r2SCAN on HSE06 geometries run on HfO2 (Pca21), C on O's site next to a vacancy of O, charge +1, spin 1/2, on the O site with 4 Hf at a mean 2.18 Å and the O site with 4 Hf at a mean 2.18 Å, about C1 symmetry, nucleus: Hf with 6 O at 1.99 to 2.84 Å and 1 C at 2.15 Å, 2.15 Å from the atom with the most spin (remark: this charge is never the stable one; the electron may be partly the host's own) finished: net spin on the atom (in its Voronoi cell) = 0.004 electrons
r2SCAN on HSE06 geometries run on 4H-silicon carbide (P6₃mc), complex formed by Mg substituting for Si and P substituting for Si, 4H polytype, charge 0, spin 1/2, on the quasi-cubic site of Si and the quasi-cubic site of Si, about C1 symmetry, nucleus: C with 3 Si at 1.85 to 1.87 Å and 1 Mg at 2.19 Å, with the most spin finished: net spin on the atom (in its Voronoi cell) = 0.507 electrons
r2SCAN on HSE06 geometries run on carbon (Fd3̄m), substitutional Pd, charge +1, spin 1/2, about C3v symmetry, nucleus: C with 4 C at 1.52 to 1.55 Å, 5.44 Å from the atom with the most spin, mean of 3 alike finished: net spin on the atom (in its Voronoi cell) = 0.008 electrons
PBEsol on HSE06 geometries run on A-type lanthanum(III) oxide, complex formed by F substituting for O and an O-site vacancy, charge -1, spin 1, on the O site with 6 La at a mean 2.73 Å and the O site with 4 La at a mean 2.39 Å, about Cs symmetry, nucleus: La with 6 O at 2.41 to 3.04 Å, with the most spin finished: net spin on the atom (in its Voronoi cell) = 0.414 electrons
DD-PBE0 on HSE06 geometries run on zinc blende gallium(III) phosphide, complex formed by Te substituting for P and a Ga-site vacancy, charge -1, spin 1/2, about Cs symmetry, nucleus: Te with 3 Ga at 2.60 to 2.63 Å, part of the defect, 3.59 Å from the atom with the most spin finished: net spin on the atom (in its Voronoi cell) = 0.015 electrons
DD-PBE0 on HSE06 geometries run on α-quartz germanium oxide (P3₁21), complex formed by P substituting for Ge and Y substituting for Ge, charge +1, spin 1/2, about C1 symmetry, nucleus: P with 4 O at 1.49 to 1.56 Å, part of the defect, 3.65 Å from the atom with the most spin (remark: a lower, rearranged state exists) finished: net spin on the atom (in its Voronoi cell) = 0.000 electrons
PBEsol on HSE06 geometries run on ordered Hf₀.₅Zr₀.₅O₂ (Pc), complex formed by La substituting for Zr and Ti substituting for Hf, polar orthorhombic phase, Hf and Zr in alternate (001) planes, charge 0, spin 1/2, about C1 symmetry, nucleus: Hf with 7 O at 2.01 to 2.32 Å, 2.14 Å from the atom with the most spin (remark: a lower, rearranged state exists) finished: net spin on the atom (in its Voronoi cell) = 0.000 electrons
r2SCAN on HSE06 geometries run on baddeleyite (zirconium oxide), complex formed by Ga substituting for Zr and an O-site vacancy, charge 0, spin 1/2, on the O site with 3 Zr at a mean 2.09 Å, about C1 symmetry, nucleus: Zr with 7 O at 2.06 to 2.29 Å, 3.4 Å from the atom with the most spin (remark: this charge is never the stable one) finished: net spin on the atom (in its Voronoi cell) = 0.007 electrons
PBEsol on HSE06 geometries run on zinc blende gallium(III) arsenide, complex formed by Si substituting for Ga and a Ga-site vacancy, charge -1, spin 1/2, about C1 symmetry, nucleus: As with 3 Ga at 2.45 Å, with the most spin finished: net spin on the atom (in its Voronoi cell) = 0.284 electrons
r2SCAN on HSE06 geometries run on diamond cubic silicon (Fd3̄m), complex formed by substitutional Bi and substitutional S, charge 0, spin 1/2, about Cs symmetry, nucleus: Si with 4 Si at 2.36 to 2.37 Å, 5.87 Å from the atom with the most spin, mean of 2 alike (remark: probably depends on the cell's size) finished: net spin on the atom (in its Voronoi cell) = 0.008 electrons
PBEsol on HSE06 geometries run on zinc-blende InP (F-43m), S on P's site next to a vacancy of In, charge 0, spin 1, about Cs symmetry, nucleus: P with 3 In at 2.52 to 2.53 Å, 3.99 Å from the atom with the most spin (remark: the ground state is unsure) finished: net spin on the atom (in its Voronoi cell) = 0.103 electrons
r2SCAN on HSE06 geometries run on quartz (silicon dioxide) (P3₂21), complex formed by Mg substituting for Si and a Li interstitial defect, charge 0, spin 1/2, about C1 symmetry, nucleus: Si with 4 O at 1.59 to 1.67 Å, 1.67 Å from the atom with the most spin finished: net spin on the atom (in its Voronoi cell) = -0.012 electrons
r2SCAN on HSE06 geometries run on hafnium orthosilicate (I4₁/amd), complex formed by B substituting for Si and a H interstitial defect, charge +1, spin 1/2, about C1 symmetry, nucleus: O with 1 Si at 1.63 Å and 2 Hf at 2.09 to 2.33 Å, 2.87 Å from the atom with the most spin finished: net spin on the atom (in its Voronoi cell) = 0.022 electrons
PBEsol on HSE06 geometries run on cubic Y2O3 (Ia-3), Si on Y's site next to Si on Y's site, charge +1, spin 1/2, on the Y site with 6 O at a mean 2.28 Å and the Y site with 6 O at a mean 2.28 Å, about C1 symmetry, nucleus: Y with 6 O at 2.25 to 2.81 Å, 3.82 Å from the atom with the most spin (remark: this charge is never the stable one) finished: net spin on the atom (in its Voronoi cell) = 0.183 electrons
r2SCAN on HSE06 geometries run on rutile titania (P4₂/mnm), Cr substituting for Ti, charge -1, spin 3/2, about D2h symmetry, nucleus: Cr with 6 O at 1.98 to 2.00 Å, part of the defect and with the most spin finished: net spin on the atom (in its Voronoi cell) = 2.739 electrons
r2SCAN on HSE06 geometries run on rutile SnO2 (P42/mnm), Sb on Sn's site next to Zn on Sn's site, charge 0, spin 1/2, about Cs symmetry, nucleus: Sn with 6 O at 1.99 to 2.16 Å, 2.16 Å from the atom with the most spin finished: net spin on the atom (in its Voronoi cell) = -0.007 electrons